Computed values

Q: What does PBEsol give for a zirconium dopant on a strontium site in SrPd5 (P6/mmm) (substituted fraction x = 1/6)?
A: The ΔE_sub is 0.24 eV.

Task: estimate the r²SCAN result for Ca2ZnN2 (110) (I4/mmm) (film thickness 10.0 Å).
Answer: EA 2.41 eV

Task: estimate the PBEsol result for a film, in (10-10) orientation, of AuCuSn2 (ca. 7 Å thick, outermost tin exchanged for germanium).
Answer: DOS within ~0.2 eV of E_F 0.419 states/eV per atom

Task: estimate the PBEsol+D3 result for MgZn3S2Se2 (P3m1).
Answer: theoretical band-gap energy 1.55 eV